Computed values

Hf₃Ta₂Ge₃ (space group P6₃/mcm), neutral neon at an interstitial site, supercell of 32 atoms; vdW-DF3-opt2; electronic density of states near the Fermi level (within about 0.4 eV) 0.521 states/eV per atom
Cu3Au-type PdCu₃, palladium-site niobium, 1-in-8 replacement; DFT-PBEsol; electronic density of states near the Fermi level (within about 0.4 eV) 0.452 states/eV per atom
Ca₂Ir₃RhP₄ (space group C222), phosphorus-site tellurium (site 1 of 3), 1-in-12 replacement; DFT-HSE06; electronic density of states near the Fermi level (within about 0.4 eV) 0.311 states/eV per atom
ZrTiPd (space group I4mm), titanium-site hafnium, 1-in-9 replacement; DFT-r2SCAN; electronic density of states near the Fermi level (within about 0.4 eV) 0.741 states/eV per atom
A15 Mo3Ge (space group Pm-3n), Bi substituting for Mo, 1 in 24; r²SCAN+SOC; electronic density of states near the Fermi level (within about 0.4 eV) 0.520 states/eV per atom
NbPt6In (space group P4/mmm), Ti substituting for Nb, 1 in 4; r²SCAN+SOC; electronic density of states near the Fermi level (within about 0.4 eV) 0.361 states/eV per atom
BaAg2IrF8 (space group P2/m), neutral Li interstitial, 36-atom cell; r²SCAN+D3(BJ)-ATM (remark: doubtful: the average over energy may be far from the value at the Fermi level itself, and can even change the other way); electronic density of states near the Fermi level (within about 0.4 eV) 0.233 states/eV per atom
Ti₆N₅ (space group C2/m), neutral missing nitrogen atom (site 2 of 3), supercell of 33 atoms; MVS; electronic density of states near the Fermi level (within about 0.4 eV) 0.446 states/eV per atom